{"compound": "Cr2CoP3", "space_group": "Pm", "method": "HSE", "calculated band gap [eV]": 0.00}
{"compound": "PbAcPuO6", "space_group": "P-31c", "method": "r²SCAN+U", "energy above hull [meV/atom]": 220, "density [g/cm³]": 8.55}
{"compound": "tetragonal Ni7AsP2", "space_group": "I4/mmm", "method": "r²SCAN", "plasma frequency [eV]": 3.99, "rms Fermi velocity [×10⁵ m/s]": 3.12, "resistivity times mean free path [×10⁻¹⁶ Ω m²]": 10.6, "lowest plasma frequency [eV]": 2.10, "highest plasma frequency [eV]": 4.66, "resistivity times mean free path along best axis [×10⁻¹⁶ Ω m²]": 7.74}
{"compound": "monoclinic Np2UK2S6", "space_group": "C2/m", "method": "r²SCAN+rVV10", "other spins edge below the valence band top [eV]": 0.03, "other spins edge above the conduction band bottom [eV]": 0.81}